{"formula": "Sn3TiO8", "sg": "Immm", "xc": "HSE", "volume per atom [Å3/atom]": 11.6}
{"formula": "InNaCl4", "sg": "P2/c", "case": "temperature: 300, carriers: electrons, doping: 19", "xc": "strained cells' stresses (r²SCAN+rVV10)", "P-wave modulus M as provided to AMSET [GPa]": 44}
{"formula": "CrPrCaO4", "sg": "Cmc21", "xc": "r²SCAN+U", "bulk modulus [GPa]": 158}
{"formula": "Cs2Mg3SnP4", "sg": "Cm", "xc": "HSEsol", "enthalpy of formation [eV per atom]": -0.60}